First-principles data

When half-Heusler ZrPdPb (space group F-43m) is calculated with r2SCAN shifted to the HSE06 gap, the static index of refraction (electronic only) is 4.44, the ion-clamped dielectric constant is 19.7, the index of refraction at 589 nm is 5.12, the direct absorption onset at α = 1 μm⁻¹ is 1.39 eV, the calculated absorption onset relative to the band gap is 0.87 eV and the direct absorption onset at α = 10 μm⁻¹ is 1.60 eV.
When Ba₄Te₂SeS (space group P2/m) is calculated with r2SCAN+rVV10 shifted to the HSE06 gap, the static index of refraction (electronic only) is 2.26, the ion-clamped dielectric constant is 5.12, the index of refraction at 589 nm is 2.44, the Δn(λ → ∞) is 0.008, the birefringence at a wavelength of 589 nm is 0.003 and the direct absorption onset at α = 1 μm⁻¹ is 2.69 eV.